DFT results

Within SCAN, AlGaInBSb4 (I-4, No. 82) is found to have a calculated minimum direct band gap of 0.579 eV.
PtSr2Se (R-3m, No. 166) (cell parameters taken from Ba2PtSe) was studied in MS2, where its calculated minimum direct band gap equals 1.252 eV.